Relaxed structures from a DFT study of Cu substituting for Sc at the coincidence interface of Al3Sc(111) with N-terminated wurtzite AlN(000-1)

They can include metastable forms and reference structures, such as a clean host or a free molecule. Learned potentials proposed many of the starting structures, and made any amorphous part.

A periodic cell (Al133CuN52Sc26), relaxed in r2SCAN with the first 42 atoms held:
212
Lattice="11.5584 0 0 -5.7792 10.0099 0 0.4357 -1.8215 26.6868" pbc="T T T"
Al 9.463 2.091 21.524
N 1.896 -0.734 21.646
N 5.02 0.044 21.645
N 8.093 0.797 21.587
N -0.288 1.554 21.588
N 5.932 3.157 21.632
N -2.54 3.924 21.591
N 0.586 4.606 21.641
N 3.678 5.422 21.628
N -1.651 6.96 21.646
N 4.521 8.515 21.634
N 2.839 2.342 21.706
N 6.767 6.238 21.708
N 1.432 7.695 21.701
Al 0.093 -0.245 22.242
Al 3.24 0.523 22.241
Al 6.345 1.363 22.238
Al 4.173 3.673 22.249
Al -1.172 5.153 22.244
Al 1.919 5.875 22.246
Al 4.947 6.727 22.242
Al -3.413 7.491 22.241
Al -0.34 8.261 22.237
Al 8.54 -0.987 22.253
Al 1.031 2.829 22.266
Al 7.252 4.425 22.26
Al 2.216 -0.417 24.783
Al 5.123 -0.433 24.786
Al 5.075 4.538 24.823
Al 2.209 4.629 24.821
Al -2.12 7.066 24.789
Al 3.72 7.064 24.816
Al 8.05 -0.421 24.884
Al 10.939 -0.405 24.853
Al 6.552 2.018 24.858
Al 0.74 2.106 24.886
Sc 3.612 2.074 24.883
Al 7.989 4.525 24.888
Al -0.712 4.599 24.859
Sc 6.587 7.032 24.88
Sc 0.801 7.121 24.885
Sc 9.444 2.069 24.973
Al 3.235 2.228 0.546
Al 4.673 4.724 0.53
Al 1.772 4.763 0.548
Al 0.328 7.249 0.534
Al 6.107 7.218 0.548
Al -1.115 9.742 0.547
Al 1.81 9.74 0.549
Al 4.69 9.749 0.528
Al -3.989 9.751 0.545
Sc 6.129 2.201 0.587
Al 9.03 2.226 0.584
Sc 0.366 2.26 0.588
Al 7.547 4.724 0.583
Al -1.11 4.761 0.586
Sc 3.231 7.243 0.59
Sc -2.581 7.251 0.593
Al 0.346 0.579 2.939
Sc 3.228 0.576 2.93
Al 6.123 0.567 2.945
Sc 9.019 0.568 2.929
Al 1.788 3.087 2.931
Al 4.676 3.071 2.937
Sc 0.342 5.595 2.936
Al 3.224 5.59 2.945
Sc 6.109 5.58 2.935
Al -3.997 8.083 2.944
Al 4.671 8.078 2.946
Al -1.101 3.085 2.957
Al 7.567 3.072 2.956
Al -2.553 5.587 2.967
Al -1.111 8.087 2.954
Al 1.789 8.085 2.954
Al 1.777 1.423 5.307
Al 4.676 1.416 5.307
Al 7.577 1.4 5.313
Al 10.449 1.41 5.319
Al 0.343 3.94 5.322
Sc 3.223 3.927 5.291
Al 6.112 3.936 5.311
Sc 9.008 3.922 5.349
Al -1.097 6.427 5.346
Al 1.783 6.432 5.342
Al 4.667 6.428 5.331
Al 7.554 6.428 5.333
Al -2.551 8.919 5.325
Sc 0.341 8.923 5.347
Al 3.225 8.92 5.331
Sc 6.114 8.924 5.305
Sc 6.165 2.251 7.643
Al 7.523 -0.258 7.733
Al 1.814 -0.198 7.68
Al 4.615 -0.229 7.748
Al 10.454 -0.22 7.693
Al 3.251 2.22 7.658
Sc 0.332 2.307 7.686
Al 9.013 2.257 7.716
Al -1.102 4.77 7.732
Al 1.816 4.753 7.714
Al 4.683 4.76 7.674
Al 7.556 4.772 7.72
Sc -2.572 7.246 7.739
Al 6.12 7.304 7.715
Al 0.309 7.285 7.778
Sc 3.213 7.277 7.772
Al 0.471 0.704 9.948
Al 4.711 2.94 9.881
Al 2.038 3.017 10.031
Al 5.958 0.475 10.052
Sc 8.932 0.597 10.096
Al 7.573 3.096 10.069
Sc 0.371 5.506 10.126
Al -2.558 5.559 10.145
Al 3.287 5.563 10.084
Sc 6.157 5.671 10.117
Al -1.239 8.191 10.136
Al 4.686 8.197 10.088
Al -4.017 8.353 10.061
Al -1.115 3.09 10.158
Al 1.624 8.096 10.316
Sc 3.229 0.567 11.921
Sc 0.149 -0.576 12.33
Al 6.461 1.647 12.32
Al 0.793 2.695 12.346
Sc 3.859 3.837 12.295
Al -3.154 7.337 12.332
Cu -0.341 7.552 12.31
Al 7.428 4.406 12.437
Al 1.897 6.18 12.428
Al 4.733 6.65 12.428
Al 3.041 8.951 12.426
Al 9.342 2.205 12.451
Al -1.265 4.965 12.453
N 3.249 0.525 14.122
N 6.367 1.318 14.236
N 0.987 2.838 14.287
N 1.892 5.938 14.347
N -3.418 7.44 14.251
N -0.317 8.198 14.286
N 2.773 9.011 14.347
N 0.135 -0.253 14.394
N 9.453 2.058 14.374
N 4.099 3.63 14.353
N 7.235 4.403 14.363
N -1.202 5.124 14.374
N 5.004 6.696 14.364
Al 5.021 -0.012 14.718
Al 1.955 -0.752 14.801
Al 2.786 2.293 14.785
Al 5.883 3.116 14.827
Al 6.785 6.197 14.839
Al -1.624 6.948 14.83
Al 1.422 7.738 14.848
Al 8.116 0.786 14.86
Al -0.33 1.543 14.871
Al -2.548 3.86 14.882
Al 0.579 4.638 14.852
Al 3.665 5.428 14.888
Al 4.552 8.483 14.881
N 1.935 -0.755 16.716
N 5.011 0.028 16.674
N 2.789 2.306 16.704
N 5.9 3.105 16.736
N 6.793 6.204 16.745
N -1.657 6.952 16.744
N 8.118 0.799 16.789
N -0.327 1.568 16.796
N -2.546 3.864 16.808
N 0.584 4.633 16.756
N 3.673 5.416 16.782
N 1.447 7.723 16.756
N 4.556 8.489 16.776
Al 8.554 -1.021 17.292
Al 0.142 -0.254 17.253
Al 3.25 0.531 17.272
Al 6.318 1.311 17.265
Al 9.455 2.075 17.332
Al 1.039 2.844 17.282
Al 4.114 3.604 17.265
Al 7.217 4.406 17.276
Al -1.192 5.166 17.276
Al 1.895 5.933 17.301
Al 5.015 6.698 17.301
Al -3.424 7.464 17.292
Al -0.328 8.248 17.267
N 8.544 -1.027 19.193
N 0.141 -0.26 19.165
N 3.238 0.541 19.186
N 6.312 1.32 19.169
N 1.061 2.845 19.185
N 4.126 3.616 19.181
N 7.214 4.431 19.183
N -1.185 5.183 19.179
N 1.895 5.927 19.204
N 5.009 6.705 19.204
N -3.431 7.469 19.201
N -0.324 8.253 19.187
N 9.46 2.081 19.331
Al 1.912 -0.749 19.739
Al 5.003 0.03 19.742
Al 8.041 0.733 19.68
Al -0.214 1.53 19.677
Al 5.902 3.13 19.733
Al -2.567 3.988 19.677
Al 0.583 4.633 19.744
Al 3.677 5.415 19.73
Al -1.647 6.971 19.738
Al 4.553 8.497 19.735
Al 2.828 2.337 19.768
Al 6.773 6.219 19.771
Al 1.436 7.702 19.764

A periodic cell (Al133CuN52Sc26), relaxed in r2SCAN with the first 42 atoms held:
212
Lattice="11.5584 0 0 -5.7792 10.0099 0 0.4357 -1.8215 26.6868" pbc="T T T"
Al 9.463 2.091 21.524
N 1.896 -0.734 21.646
N 5.02 0.044 21.645
N 8.093 0.797 21.587
N -0.288 1.554 21.588
N 5.932 3.157 21.632
N -2.54 3.924 21.591
N 0.586 4.606 21.641
N 3.678 5.422 21.628
N -1.651 6.96 21.646
N 4.521 8.515 21.634
N 2.839 2.342 21.706
N 6.767 6.238 21.708
N 1.432 7.695 21.701
Al 0.093 -0.245 22.242
Al 3.24 0.523 22.241
Al 6.345 1.363 22.238
Al 4.173 3.673 22.249
Al -1.172 5.153 22.244
Al 1.919 5.875 22.246
Al 4.947 6.727 22.242
Al -3.413 7.491 22.241
Al -0.34 8.261 22.237
Al 8.54 -0.987 22.253
Al 1.031 2.829 22.266
Al 7.252 4.425 22.26
Al 2.216 -0.417 24.783
Al 5.123 -0.433 24.786
Al 5.075 4.538 24.823
Al 2.209 4.629 24.821
Al -2.12 7.066 24.789
Al 3.72 7.064 24.816
Al 8.05 -0.421 24.884
Al 10.939 -0.405 24.853
Al 6.552 2.018 24.858
Al 0.74 2.106 24.886
Sc 3.612 2.074 24.883
Al 7.989 4.525 24.888
Al -0.712 4.599 24.859
Sc 6.587 7.032 24.88
Sc 0.801 7.121 24.885
Sc 9.444 2.069 24.973
Al 3.245 2.211 0.546
Al 1.782 4.744 0.549
Al 4.684 4.706 0.53
Al 0.339 7.231 0.53
Al -3.979 9.735 0.547
Al -1.105 9.725 0.546
Al 1.824 9.723 0.547
Al 4.701 9.732 0.532
Sc 0.377 2.241 0.592
Sc 6.14 2.184 0.586
Al 9.043 2.209 0.584
Al -1.098 4.742 0.585
Al 7.557 4.706 0.584
Sc -2.573 7.233 0.591
Sc 3.243 7.224 0.59
Al 6.116 7.204 0.55
Sc 3.249 0.546 2.931
Al 6.144 0.537 2.933
Sc 9.038 0.536 2.936
Al 1.805 3.05 2.943
Al 4.694 3.039 2.938
Sc 6.126 5.544 2.929
Sc 0.363 5.559 2.935
Al 3.245 5.555 2.947
Al -3.985 8.052 2.945
Al -1.092 8.055 2.938
Al 1.814 8.052 2.945
Al 0.365 0.548 2.954
Al -1.078 3.046 2.966
Al 7.587 3.04 2.956
Al -2.537 5.549 2.958
Al 4.694 8.048 2.953
Al 1.804 1.378 5.325
Al 4.708 1.376 5.309
Al 7.605 1.36 5.321
Al 10.479 1.363 5.348
Al 0.374 3.881 5.332
Sc 3.256 3.88 5.302
Al 6.142 3.882 5.317
Sc 9.036 3.875 5.349
Al -1.062 6.376 5.312
Al 1.817 6.381 5.333
Al 4.697 6.384 5.331
Al 7.567 6.375 5.315
Al -2.527 8.879 5.309
Sc 0.374 8.882 5.293
Al 3.263 8.877 5.341
Sc 6.142 8.881 5.349
Sc -2.548 7.169 7.647
Al 4.661 -0.302 7.661
Al 7.574 -0.325 7.715
Sc 0.368 2.228 7.74
Al 3.285 2.155 7.676
Sc 6.197 2.183 7.684
Al 9.047 2.193 7.734
Al -1.058 4.704 7.72
Al 1.851 4.682 7.713
Al 4.727 4.691 7.691
Al 7.592 4.698 7.717
Al 0.365 7.201 7.676
Al 6.159 7.246 7.732
Al 1.861 -0.258 7.751
Al 10.52 -0.286 7.782
Sc 3.282 7.212 7.77
Al 4.739 2.857 9.942
Al -1.228 8.082 9.89
Al 5.958 0.349 10.029
Al -3.991 8.234 10.048
Sc 8.945 0.548 10.131
Al 0.519 0.599 10.141
Al 2.046 2.923 10.063
Al -1.095 3.057 10.15
Al -2.517 5.52 10.076
Sc 0.42 5.466 10.117
Al 3.34 5.48 10.083
Sc 6.195 5.594 10.094
Al 1.762 8.003 10.083
Al 7.596 3.039 10.155
Al 4.784 8.181 10.313
Sc 3.253 0.547 11.921
Cu 11.087 0.141 12.325
Al 6.333 1.573 12.346
Al 0.748 2.678 12.347
Sc 3.796 3.785 12.317
Al -3.192 7.227 12.305
Sc -0.009 8.379 12.295
Al 7.407 4.439 12.442
Al -1.294 4.991 12.439
Al 1.979 6.214 12.428
Al 4.816 6.53 12.416
Al 2.988 8.907 12.441
Al 9.312 2.229 12.459
N 3.211 0.548 14.122
N -3.441 7.469 14.213
N 0.075 -0.197 14.312
N 6.352 1.345 14.291
N 0.963 2.859 14.272
N 5.006 6.727 14.329
N 8.573 -0.978 14.367
N 9.417 2.099 14.381
N 4.086 3.637 14.371
N 7.218 4.421 14.362
N -1.208 5.169 14.365
N 1.893 5.948 14.365
N -0.312 8.271 14.352
Al 1.861 -0.718 14.72
Al 4.973 0.066 14.789
Al 2.754 2.31 14.795
Al 5.874 3.141 14.846
Al 0.569 4.66 14.844
Al 6.777 6.224 14.831
Al -1.651 6.985 14.827
Al 8.11 0.81 14.878
Al -0.361 1.559 14.856
Al -2.56 3.896 14.881
Al 3.668 5.447 14.881
Al 1.461 7.743 14.882
Al 4.586 8.527 14.854
N 1.901 -0.733 16.675
N 4.986 0.06 16.711
N 2.769 2.326 16.708
N 6.785 6.223 16.737
N -1.671 6.979 16.736
N 8.11 0.814 16.802
N -0.343 1.587 16.79
N 5.892 3.128 16.751
N -2.554 3.89 16.808
N 0.572 4.651 16.752
N 3.674 5.436 16.778
N 1.444 7.739 16.772
N 4.559 8.504 16.764
Al 8.561 -1.005 17.292
Al 0.129 -0.235 17.254
Al 3.212 0.546 17.271
Al 6.311 1.335 17.278
Al 9.447 2.096 17.333
Al 1.02 2.862 17.282
Al 4.104 3.622 17.266
Al 7.211 4.429 17.28
Al -1.202 5.19 17.274
Al 1.893 5.943 17.301
Al 5.011 6.717 17.3
Al -3.442 7.495 17.278
Al -0.337 8.269 17.266
N 8.544 -1.019 19.193
N 0.134 -0.249 19.165
N 3.222 0.549 19.186
N 6.307 1.331 19.178
N 1.051 2.857 19.184
N 4.119 3.626 19.182
N 7.211 4.444 19.185
N -1.19 5.197 19.177
N 1.892 5.934 19.203
N 5.006 6.715 19.204
N -3.437 7.484 19.192
N -0.329 8.263 19.186
N 9.455 2.093 19.332
Al 1.903 -0.74 19.743
Al 4.994 0.039 19.739
Al 8.038 0.741 19.68
Al -0.22 1.54 19.677
Al 5.897 3.14 19.734
Al -2.57 3.998 19.679
Al 0.578 4.643 19.744
Al 3.674 5.423 19.73
Al -1.654 6.983 19.737
Al 4.55 8.505 19.736
Al 2.82 2.346 19.768
Al 6.77 6.231 19.77
Al 1.433 7.71 19.762

A periodic cell (Al133CuN52Sc26), relaxed in r2SCAN with the first 42 atoms held:
212
Lattice="11.5584 0 0 -5.7792 10.0099 0 0.4357 -1.8215 26.6868" pbc="T T T"
Al 9.463 2.091 21.524
N 1.896 -0.734 21.646
N 5.02 0.044 21.645
N 8.093 0.797 21.587
N -0.288 1.554 21.588
N 5.932 3.157 21.632
N -2.54 3.924 21.591
N 0.586 4.606 21.641
N 3.678 5.422 21.628
N -1.651 6.96 21.646
N 4.521 8.515 21.634
N 2.839 2.342 21.706
N 6.767 6.238 21.708
N 1.432 7.695 21.701
Al 0.093 -0.245 22.242
Al 3.24 0.523 22.241
Al 6.345 1.363 22.238
Al 4.173 3.673 22.249
Al -1.172 5.153 22.244
Al 1.919 5.875 22.246
Al 4.947 6.727 22.242
Al -3.413 7.491 22.241
Al -0.34 8.261 22.237
Al 8.54 -0.987 22.253
Al 1.031 2.829 22.266
Al 7.252 4.425 22.26
Al 2.216 -0.417 24.783
Al 5.123 -0.433 24.786
Al 5.075 4.538 24.823
Al 2.209 4.629 24.821
Al -2.12 7.066 24.789
Al 3.72 7.064 24.816
Al 8.05 -0.421 24.884
Al 10.939 -0.405 24.853
Al 6.552 2.018 24.858
Al 0.74 2.106 24.886
Sc 3.612 2.074 24.883
Al 7.989 4.525 24.888
Al -0.712 4.599 24.859
Sc 6.587 7.032 24.88
Sc 0.801 7.121 24.885
Sc 9.444 2.069 24.973
Al 3.226 2.211 0.548
Al 4.664 4.706 0.533
Al 0.319 7.231 0.53
Al 6.095 7.202 0.548
Al -3.999 9.735 0.546
Al -1.125 9.726 0.545
Al 1.803 9.725 0.547
Al 4.68 9.732 0.529
Sc 0.357 2.244 0.589
Sc 6.117 2.185 0.59
Al 9.02 2.209 0.583
Al -1.118 4.742 0.586
Al 1.765 4.743 0.551
Al 7.536 4.704 0.584
Sc -2.593 7.232 0.59
Sc 3.22 7.223 0.59
Al 0.328 0.549 2.938
Sc 3.213 0.544 2.931
Al 6.104 0.543 2.944
Sc 8.998 0.536 2.935
Al 1.773 3.055 2.944
Sc 6.09 5.544 2.937
Sc 0.324 5.563 2.929
Al 4.653 8.043 2.943
Al -4.021 8.051 2.932
Al -1.128 8.056 2.939
Al 1.775 8.052 2.947
Al 4.658 3.039 2.954
Al 7.543 3.041 2.965
Al -1.118 3.053 2.958
Al -2.575 5.549 2.959
Al 3.209 5.551 2.955
Al 1.759 1.376 5.308
Al 4.657 1.375 5.325
Al 7.54 1.363 5.331
Al 10.419 1.36 5.313
Al 0.324 3.897 5.315
Sc 3.207 3.878 5.347
Al 6.087 3.881 5.346
Sc 8.983 3.876 5.35
Al -1.122 6.378 5.318
Al 1.766 6.378 5.333
Al 4.642 6.374 5.341
Al 7.52 6.372 5.324
Al -2.575 8.873 5.308
Sc 0.319 8.877 5.304
Al 3.204 8.874 5.331
Sc 6.091 8.873 5.294
Sc 0.291 2.247 7.647
Al 1.776 -0.259 7.663
Al 4.588 -0.298 7.677
Al 7.496 -0.32 7.714
Al 10.42 -0.29 7.678
Al 3.212 2.146 7.75
Sc 6.113 2.192 7.737
Al 8.97 2.191 7.719
Al -1.138 4.711 7.718
Al 1.784 4.677 7.733
Al 7.521 4.703 7.734
Sc -2.621 7.177 7.687
Al 0.287 7.197 7.691
Al 6.078 7.238 7.716
Al 4.64 4.669 7.78
Sc 3.193 7.187 7.77
Al 0.414 0.643 9.89
Al -1.308 8.1 9.949
Al -4.095 8.302 10.03
Al 5.875 0.391 10.06
Sc 8.887 0.526 10.118
Al 4.628 2.872 10.136
Al -1.149 3.042 10.077
Al 1.934 2.959 10.056
Al 7.563 3.041 10.142
Sc 0.338 5.472 10.096
Sc 6.15 5.61 10.129
Al 1.664 8.001 10.082
Al 4.64 8.109 10.088
Al -2.575 5.529 10.159
Al 3.281 5.4 10.31
Sc 3.224 0.542 11.92
Sc 0.07 -0.547 12.308
Al 6.344 1.622 12.346
Al 0.667 2.76 12.32
Cu 4.739 3.962 12.313
Al -3.197 7.367 12.328
Sc -0.024 8.46 12.316
Al 9.355 2.233 12.445
Al -1.258 4.985 12.443
Al 1.839 6.203 12.417
Al 4.799 6.593 12.43
Al 2.976 8.824 12.439
Al 7.436 4.445 12.452
N 3.249 0.57 14.121
N 1.001 2.864 14.234
N 6.38 1.354 14.275
N 4.164 3.66 14.288
N 1.918 5.932 14.33
N 5.013 6.7 14.348
N -3.411 7.469 14.263
N 0.134 -0.239 14.375
N 9.459 2.08 14.374
N 7.271 4.43 14.372
N -1.185 5.173 14.364
N -0.301 8.278 14.369
N 2.8 9.026 14.385
Al 2.828 2.373 14.717
Al 1.952 -0.717 14.789
Al 5.003 0.085 14.798
Al 5.901 3.158 14.832
Al 0.596 4.654 14.836
Al 6.799 6.216 14.847
Al -1.626 6.98 14.844
Al 8.133 0.806 14.87
Al -0.315 1.562 14.852
Al -2.523 3.887 14.882
Al 3.688 5.396 14.852
Al 1.474 7.731 14.875
Al 4.569 8.489 14.89
N 1.942 -0.728 16.711
N 5.012 0.067 16.715
N 2.804 2.344 16.668
N 5.915 3.132 16.745
N 0.591 4.647 16.744
N 6.802 6.223 16.749
N -1.649 6.974 16.75
N 8.13 0.815 16.799
N -0.312 1.585 16.78
N -2.528 3.883 16.808
N 3.685 5.426 16.765
N 1.46 7.727 16.769
N 4.573 8.498 16.781
Al 8.569 -1.008 17.292
Al 0.152 -0.237 17.253
Al 3.243 0.57 17.272
Al 6.334 1.342 17.278
Al 9.471 2.092 17.329
Al 1.054 2.861 17.269
Al 4.126 3.624 17.266
Al 7.233 4.426 17.279
Al -1.179 5.184 17.277
Al 1.911 5.935 17.299
Al 5.021 6.704 17.301
Al -3.418 7.489 17.291
Al -0.318 8.269 17.267
N 8.551 -1.02 19.193
N 0.144 -0.248 19.164
N 3.236 0.558 19.186
N 6.321 1.334 19.177
N 1.067 2.855 19.177
N 4.131 3.626 19.182
N 7.224 4.443 19.185
N -1.177 5.194 19.179
N 1.902 5.932 19.203
N 5.014 6.711 19.204
N -3.426 7.483 19.201
N -0.318 8.265 19.187
N 9.468 2.091 19.329
Al 1.915 -0.737 19.74
Al 5.006 0.042 19.739
Al 8.048 0.74 19.679
Al -0.209 1.541 19.677
Al 5.909 3.141 19.735
Al -2.558 3.996 19.678
Al 0.589 4.64 19.744
Al 3.682 5.421 19.732
Al -1.642 6.982 19.737
Al 4.558 8.503 19.734
Al 2.832 2.349 19.771
Al 6.779 6.229 19.77
Al 1.441 7.709 19.762

A periodic cell (Al133CuN52Sc26), relaxed in r2SCAN with the first 42 atoms held:
212
Lattice="11.5584 0 0 -5.7792 10.0099 0 0.4357 -1.8215 26.6868" pbc="T T T"
Al 9.463 2.091 21.524
N 1.896 -0.734 21.646
N 5.02 0.044 21.645
N 8.093 0.797 21.587
N -0.288 1.554 21.588
N 5.932 3.157 21.632
N -2.54 3.924 21.591
N 0.586 4.606 21.641
N 3.678 5.422 21.628
N -1.651 6.96 21.646
N 4.521 8.515 21.634
N 2.839 2.342 21.706
N 6.767 6.238 21.708
N 1.432 7.695 21.701
Al 0.093 -0.245 22.242
Al 3.24 0.523 22.241
Al 6.345 1.363 22.238
Al 4.173 3.673 22.249
Al -1.172 5.153 22.244
Al 1.919 5.875 22.246
Al 4.947 6.727 22.242
Al -3.413 7.491 22.241
Al -0.34 8.261 22.237
Al 8.54 -0.987 22.253
Al 1.031 2.829 22.266
Al 7.252 4.425 22.26
Al 2.216 -0.417 24.783
Al 5.123 -0.433 24.786
Al 5.075 4.538 24.823
Al 2.209 4.629 24.821
Al -2.12 7.066 24.789
Al 3.72 7.064 24.816
Al 8.05 -0.421 24.884
Al 10.939 -0.405 24.853
Al 6.552 2.018 24.858
Al 0.74 2.106 24.886
Sc 3.612 2.074 24.883
Al 7.989 4.525 24.888
Al -0.712 4.599 24.859
Sc 6.587 7.032 24.88
Sc 0.801 7.121 24.885
Sc 9.444 2.069 24.973
Al 3.245 2.217 0.542
Al 1.783 4.749 0.544
Al 4.682 4.711 0.527
Al 0.338 7.238 0.526
Al 6.116 7.21 0.544
Al -3.979 9.74 0.541
Al -1.106 9.733 0.542
Al 1.822 9.731 0.543
Al 4.701 9.738 0.528
Sc 0.377 2.25 0.584
Sc 6.139 2.193 0.581
Al 9.04 2.215 0.581
Al -1.1 4.748 0.583
Al 7.557 4.713 0.582
Sc -2.572 7.239 0.586
Sc 3.241 7.229 0.579
Sc 9.036 0.548 2.93
Al 0.362 0.564 2.934
Sc 3.248 0.557 2.93
Al 6.143 0.555 2.927
Al 1.806 3.066 2.93
Al 4.696 3.053 2.933
Sc 0.362 5.574 2.923
Al 3.245 5.564 2.932
Sc 6.126 5.557 2.926
Al -3.982 8.062 2.927
Al -1.094 8.065 2.927
Al 1.81 8.067 2.927
Al 4.691 8.061 2.928
Al -1.082 3.061 2.958
Al 7.584 3.05 2.957
Al -2.538 5.564 2.96
Al 1.805 1.393 5.303
Al 4.711 1.39 5.303
Al 7.602 1.383 5.328
Al 10.479 1.389 5.326
Al 0.362 3.906 5.313
Sc 3.254 3.9 5.294
Al 6.149 3.892 5.315
Al -1.079 6.394 5.307
Al 1.809 6.407 5.311
Al 4.699 6.403 5.31
Al 7.575 6.383 5.318
Al -2.528 8.881 5.294
Sc 0.373 8.898 5.269
Al 3.257 8.9 5.321
Sc 6.144 8.893 5.281
Sc 9.036 3.889 5.367
Al 4.664 -0.3 7.626
Al 1.842 -0.235 7.672
Al 10.472 -0.232 7.699
Al 3.282 2.179 7.678
Sc 6.181 2.212 7.68
Sc 0.379 2.283 7.678
Al -1.071 4.724 7.727
Al 1.856 4.719 7.693
Al 4.729 4.721 7.672
Sc -2.568 7.176 7.684
Sc 3.258 7.231 7.7
Al 0.353 7.258 7.66
Al 6.133 7.283 7.697
Al 7.621 -0.254 7.759
Al 9.054 2.174 7.816
Al 7.615 4.686 7.753
Al 0.457 0.636 9.922
Al 4.72 2.99 9.917
Al -1.234 8.089 9.921
Al 5.724 0.447 9.997
Al 2.028 2.993 10.025
Sc 0.442 5.537 10.046
Al 1.76 8.135 10.042
Al 4.671 8.24 10.043
Al -4.023 8.302 10.027
Al 3.317 5.565 10.068
Sc 6.189 5.647 10.064
Al -1.06 3.074 10.179
Al -2.524 5.502 10.198
Al 7.702 2.899 10.262
Cu 7.834 0.477 11.115
Sc 3.208 0.546 12.007
Al 9.602 1.656 12.321
Al 0.764 2.53 12.311
Sc 3.752 3.824 12.329
Al -3.085 7.416 12.335
Sc 0.018 8.529 12.317
Sc 0.188 -0.651 12.358
Al 6.069 1.652 12.413
Al 6.767 4.335 12.398
Al -0.995 5.614 12.388
Al 1.908 6.267 12.405
Al 4.77 6.602 12.393
Al 3.055 8.839 12.494
N 3.212 0.545 14.194
N 9.432 2.067 14.231
N 0.957 2.84 14.247
N -1.211 5.17 14.249
N 6.324 1.337 14.336
N 7.22 4.406 14.266
N 1.882 5.939 14.347
N 5.002 6.702 14.349
N -3.444 7.471 14.266
N 0.13 -0.261 14.422
N 4.048 3.647 14.4
N -0.302 8.288 14.387
N 2.796 9.019 14.426
Al 1.932 -0.742 14.847
Al 4.977 0.067 14.841
Al 8.097 0.812 14.847
Al -0.355 1.543 14.838
Al 2.743 2.312 14.82
Al 5.85 3.135 14.837
Al -2.554 3.873 14.771
Al 0.56 4.638 14.812
Al 6.788 6.205 14.822
Al -1.646 6.99 14.818
Al 3.649 5.443 14.899
Al 1.454 7.738 14.896
Al 4.564 8.483 14.917
N 4.986 0.054 16.75
N 2.762 2.322 16.728
N 5.89 3.135 16.744
N -2.55 3.876 16.724
N 0.56 4.642 16.726
N 6.79 6.202 16.731
N -1.666 6.959 16.73
N 1.924 -0.746 16.75
N 8.118 0.823 16.783
N -0.35 1.58 16.771
N 3.663 5.435 16.792
N 1.442 7.726 16.786
N 4.561 8.488 16.802
Al 8.555 -1.005 17.289
Al 0.129 -0.24 17.26
Al 3.223 0.55 17.309
Al 6.318 1.338 17.272
Al 9.445 2.097 17.322
Al 1.01 2.858 17.28
Al 4.101 3.622 17.269
Al 7.221 4.414 17.267
Al -1.208 5.172 17.259
Al 1.881 5.934 17.306
Al 5.015 6.698 17.314
Al -3.433 7.467 17.294
Al -0.338 8.256 17.274
N 8.539 -1.019 19.192
N 0.132 -0.247 19.169
N 3.225 0.552 19.21
N 6.312 1.331 19.174
N 1.046 2.855 19.181
N 4.121 3.623 19.184
N 7.221 4.435 19.174
N -1.195 5.185 19.165
N 1.886 5.926 19.206
N 5.01 6.707 19.211
N -3.436 7.471 19.201
N -0.332 8.255 19.192
N 9.456 2.095 19.321
Al 1.903 -0.745 19.743
Al 4.999 0.037 19.741
Al 8.039 0.74 19.681
Al -0.221 1.539 19.681
Al 5.9 3.137 19.734
Al -2.569 3.993 19.687
Al 0.574 4.637 19.747
Al 3.672 5.418 19.733
Al -1.653 6.974 19.74
Al 4.548 8.502 19.735
Al 2.819 2.347 19.773
Al 6.773 6.221 19.775
Al 1.431 7.707 19.763
